Compound	Space group	Method	Remark	Result
Pd (100)/PtS (101) junction	-	r2SCAN+rVV10	this method failed a lab check: work of separation	work of separation W_sep 2.41 J/m^2
Pr2O2S (0001)/ZrS2 (0001) junction	-	r2SCAN+rVV10	-	work of separation W_sep 0.394 J/m^2; minimum atom–atom distance between film and substrate 2.84 Å; potential step due to the interface dipole -0.400 eV
Ga2S3 (010) covered by Nb2AlC (0001)	-	r2SCAN+rVV10 with HSE06 band edges	this method failed a lab check: a barrier's change between two metals on one substrate	electron injection barrier 1.76 eV; hole injection barrier 1.21 eV
PdCu3 (111)/Bi2Te3 (0001) junction	-	r2SCAN+rVV10	-	minimum atom–atom distance between film and substrate 2.70 Å; potential step due to the interface dipole 0.589 eV
AlN (10-10)/CaTe (100) junction	-	r2SCAN+rVV10	-	work of separation W_sep 0.746 J/m^2; minimum atom–atom distance between film and substrate 2.47 Å; potential step due to the interface dipole 0.468 eV
MnAs (10-11)/Sb2Te2Se (0001) junction	-	r2SCAN+rVV10	this method failed a lab check: work of separation	work of separation W_sep 0.937 J/m^2
interface of ZnTe with Ga0.25Al0.75Sb grown on ZnTe(110)	-	HSE06+SOC	this method failed a lab check: barrier for electrons	conduction-band offset (Ga0.25Al0.75Sb minus ZnTe) -0.119 eV
P-3m1 Sm2O2Se(01-11) on P-43m Cu3VSe4(100)	-	r2SCAN+rVV10	-	minimum atom–atom distance between film and substrate 2.43 Å
GaW/amorphous HfO2	-	r2SCAN meta-GGA	a learned potential made the glass; this method failed a lab check: effective work function on HfO₂	metal gate effective work function 4.06 eV
S in the Al matrix (T = 600 K)	-	r2SCAN meta-GGA	-	grain boundary segregation free energy -1.07 eV; strongest segregation energy -1.35 eV; change in crystal volume due to one solute atom 6.94 Å3
CsAu (110)/Bi12GeO20 (110) junction	-	r2SCAN+rVV10	-	work of separation W_sep 0.880 J/m^2; minimum atom–atom distance between film and substrate 2.72 Å; potential step due to the interface dipole -1.45 eV
Pt2B (0001)/BaSiN2 (010) junction	-	r2SCAN+rVV10	-	minimum atom–atom distance between film and substrate 3.33 Å; potential step due to the interface dipole 3.52 eV
Cu2HgGeS4 (103)/CuGaSe2 (103) junction	-	r2SCAN+rVV10	-	work of separation W_sep 1.29 J/m^2; minimum atom–atom distance between film and substrate 2.28 Å; potential step due to the interface dipole -0.389 eV
PbS (110)/Ca3PN (110) junction, lattice match 2	-	r2SCAN+rVV10	-	work of separation W_sep 1.36 J/m^2; minimum atom–atom distance between film and substrate 2.24 Å; potential step due to the interface dipole 1.79 eV
Au (111)/Sr2ZnN2 (110) junction	-	r2SCAN+rVV10	this method failed a lab check: work of separation	work of separation W_sep 1.28 J/m^2
InGaP2 (112) [zincblende (110)]/Bi2Al4O9 (100) interface	-	r2SCAN+rVV10 with HSE06 band edges	-	valence-band offset (InGaP2 minus Bi2Al4O9) 1.57 eV; conduction-band offset (InGaP2 minus Bi2Al4O9) -0.505 eV
LaP (100)/AgAlSe2 (101) junction	-	r2SCAN+rVV10	-	work of separation W_sep 0.949 J/m^2; minimum atom–atom distance between film and substrate 2.40 Å; potential step due to the interface dipole -1.50 eV
TaAs (101)/LaYO3 (001) junction	-	r2SCAN+rVV10	-	minimum atom–atom distance between film and substrate 1.97 Å; potential step due to the interface dipole 2.31 eV
MoO3 on PbI2	-	r2SCAN+rVV10 with HSE06 band edges	unreliable, as it has next to no gap; this method failed a lab check: barrier for holes	valence-band offset (PbI2 minus MoO3) 2.36 eV
Fe3In	#59	r2SCAN meta-GGA	-	formation energy 0.13 eV/atom
tetragonal HfO2 (001) covered by Zr (10-10)	-	r2SCAN+rVV10 with HSE06 band edges	this method failed a lab check: a barrier's change between two metals on one substrate	electron injection barrier 1.47 eV; hole injection barrier 4.83 eV
hexagonal NbN (10-10)/Cu3Ge (021) junction, lattice match 2	-	r2SCAN+rVV10	-	work of separation W_sep 1.61 J/m^2; minimum atom–atom distance between film and substrate 1.95 Å; contact potential difference Φ(NbN) − Φ(Cu3Ge) 0.815 eV
CsAgO (110)/cubic PbTiO3 (110) interface	-	r2SCAN+rVV10 with HSE06 band edges	-	valence-band offset (CsAgO minus PbTiO3) 0.522 eV; conduction-band offset (CsAgO minus PbTiO3) 0.548 eV
MoC (11-20)/Cu (111) junction, lattice match 3	-	r2SCAN+rVV10	-	work of separation W_sep 3.29 J/m^2; minimum atom–atom distance between film and substrate 1.97 Å; contact potential difference Φ(MoC) − Φ(Cu) -0.710 eV
TiN (100)/FeF2 (110) junction	-	r2SCAN+rVV10	this method failed a lab check: work of separation	work of separation W_sep 1.30 J/m^2
YSe (100)/TiSi2 (001) [Fddd] junction, lattice match 3	-	r2SCAN+rVV10	-	work of separation W_sep 1.80 J/m^2; minimum atom–atom distance between film and substrate 2.74 Å; contact potential difference Φ(YSe) − Φ(TiSi2) -0.948 eV
InGaSb2 (001) [zincblende (100)]/BaAgP (10-10) junction	-	r2SCAN+rVV10	-	work of separation W_sep 1.01 J/m^2; minimum atom–atom distance between film and substrate 2.59 Å; potential step due to the interface dipole 0.611 eV
ZnIn2Se4 (100)/MgO (100) junction	-	r2SCAN+rVV10	-	work of separation W_sep 0.187 J/m^2; minimum atom–atom distance between film and substrate 2.95 Å; potential step due to the interface dipole -0.0584 eV
Mo (100)/ZrN (100) junction	-	r2SCAN+rVV10	-	work of separation W_sep 5.62 J/m^2; minimum atom–atom distance between film and substrate 2.15 Å; contact potential difference Φ(Mo) − Φ(ZrN) 1.71 eV
Mg3Sb2 (10-11)/TiO2 (101) [P4_2/mnm] junction	-	r2SCAN+rVV10	-	work of separation W_sep 1.04 J/m^2; minimum atom–atom distance between film and substrate 2.00 Å; potential step due to the interface dipole -0.591 eV
Ti2InN (0001)/Mg (10-10) junction, lattice match 2	-	r2SCAN+rVV10	-	work of separation W_sep 2.98 J/m^2; minimum atom–atom distance between film and substrate 2.98 Å; contact potential difference Φ(Ti2InN) − Φ(Mg) 1.25 eV
YCuO2 (11-20)/cubic CdS (100) junction	-	r2SCAN+rVV10	-	work of separation W_sep 1.04 J/m^2; minimum atom–atom distance between film and substrate 2.26 Å; potential step due to the interface dipole -1.10 eV